| Compound | System | Theory | Remark | Surface stress component parallel to the 5.11 Å lattice vector (positive = tensile) [N/m] | Surface stress perpendicular to the 5.11 Å cell edge (tensile positive) [N/m] | abs. shear surface stress (along the 5.11 Å cell axis) [N/m] |
|---|---|---|---|---|---|---|
| freestanding (010)-oriented monoclinic Hf₀.₅Zr₀.₅O₂ (P21/c) thin film with a thickness of 6 cation layers | alternating Hf and Zr planes, 2 H₂O adsorbed per 27 Å² cell on each surface | r2SCAN+rVV10 | not checked against measurements | 0.33 | -1.81 | 0.75 |